DFT results

DFT-r2SCAN gives hexagonal In$_4$LaPt$_4$ in No. 194 a volume-normalised absorption cross-section of a small spherical particle in water over 400–700 nm of 21 μm²/μm³ and a volume-normalised absorption cross-section of a small spherical particle in water over 700–1350 nm of 5.4 μm²/μm³.
DFT-r2SCAN predicts that monoclinic As$_3$GeP$_2$Zr$_6$ in No. 12 has a volume-normalised absorption cross-section of a small spherical particle in water over 400–700 nm of 15 μm²/μm³ and a volume-normalised absorption cross-section of a small spherical particle in water over 700–1350 nm of 7.1 μm²/μm³.
DFT-r2SCAN gives tetragonal Ga$_5$LaRu in No. 123 a volume-normalised absorption cross-section of a small spherical particle in water over 400–700 nm of 15 μm²/μm³ and a volume-normalised absorption cross-section of a small spherical particle in water over 700–1350 nm of 5.5 μm²/μm³.
DFT-r2SCAN gives tetragonal Co$_4$Rh$_5$ in No. 139 a volume-normalised absorption cross-section of a small spherical particle in water over 400–700 nm of 10 μm²/μm³ and a volume-normalised absorption cross-section of a small spherical particle in water over 700–1350 nm of 2.4 μm²/μm³.
DFT-r2SCAN predicts that tetragonal AgIn$_{14}$Mg in No. 123 has a volume-normalised absorption cross-section of a small spherical particle in water over 400–700 nm of 3.6 μm²/μm³ and a volume-normalised absorption cross-section of a small spherical particle in water over 700–1350 nm of 0.94 μm²/μm³.
DFT-r2SCAN gives rhombohedral Au$_4$Ca$_2$LaSr in No. 166 a volume-normalised absorption cross-section of a small spherical particle in water over 400–700 nm of 37 μm²/μm³ and a volume-normalised absorption cross-section of a small spherical particle in water over 700–1350 nm of 6.8 μm²/μm³.
r2SCAN+rVV10 gives monoclinic AsGaLa$_4$Se$_2$ in No. 10 a volume-normalised absorption cross-section of a small spherical particle in water over 400–700 nm of 17 μm²/μm³ and a volume-normalised absorption cross-section of a small spherical particle in water over 700–1350 nm of 11 μm²/μm³.
DFT-r2SCAN predicts that orthorhombic GeLa$_4$Pd$_3$ in No. 25 has a volume-normalised absorption cross-section of a small spherical particle in water over 400–700 nm of 19 μm²/μm³ and a volume-normalised absorption cross-section of a small spherical particle in water over 700–1350 nm of 5.8 μm²/μm³.